DFT results

DFT (PBE) run on ordered Si₀.₅Ge₀.₅ (Cm) finished: ΔEf = 0.02 eV/atom
DFT (PBEsol) run on TaNbW2O8 (Pm), +2% uniaxial strain along [001] finished: DOS within ~0.4 eV of EF = 0.393 states/eV per atom, total energy per atom referenced to zero strain = 2.435 meV per atom, tension-positive uniaxial stress = 3.695 GPa
PBEsol0 run on wurtzite CuI (P6₃mc), uniaxially strained by +3% along [0001] finished: calculated Eg^dir = 2.431 eV; vs expt.: unstrained CuI (F-43m): band gap 3.0 eV (approximate)
PBE+D3(BJ) run on Cl₄Zr (P2/c), -3% strain along the [100] axis, no transverse cell relaxation (remark: doubtful) finished: orientationally averaged effective hole mass (harmonic average) = 1.706 m_e
DFT (PBE) run on CrNaO₂ (C2/m) finished: volume per atom = 10.4 Å³/atom
PBEsol+D3(BJ) run on Cd₂S₇SeZn₆ (Cm) finished: electron effective mass = 0.16 m_e
WC run on FeMnNiPt (Pmmm), uniaxially strained by +0.8% along [100] finished: magnetization M = 1.75 μB per atom
PET-OMat-S (machine-learned potential) run on CoHf₆Ni₃Si₆ (Cm), biaxially strained by +1.5% in the (001) plane finished: volume per atom = 15.5 Å³/atom